Simulation summary

Calculations on C substituting for Al paired with Mg substituting for Al in alpha-Al2O3 in R-3c, no. 167 (charge +1, spin 1/2, about C1 symmetry, nucleus: Al with 6 O at 1.86 to 1.96 Å, 1.91 Å from the atom with the most spin) with r2SCAN on HSE06 geometries (remark: the isotropic part lacks core polarization) yield an isotropic ²⁷Al hyperfine coupling a of -15.9 MHz and an axial ²⁷Al hyperfine coupling b (A∥ = a + 2b) of 0.85 MHz.

Calculations on Ca on Al's site next to Ca on Al's site in wurtzite AlN in P63mc (charge 0, spin 1, about C1 symmetry, nucleus: Al with 4 N at 1.84 to 1.89 Å, 1.84 Å from the atom with the most spin, mean of 2 alike) with HSE06 (remark: the isotropic part lacks core polarization) yield an isotropic ²⁷Al hyperfine coupling a of -14.4 MHz and an axial ²⁷Al hyperfine coupling b (A∥ = a + 2b) of 0.52 MHz.